When trigonal In5GaP6 [P3m1, #156] (biaxially strained by +1% in the (0001) plane) is calculated with PET-OMat-S (machine-learned potential), the cell volume per atom is 26 A^3/atom. When Ni2MnGa [I4/mmm] is calculated with CHGNet 0.3.0 (machine-learned potential), the cell volume per atom is 12 A^3/atom.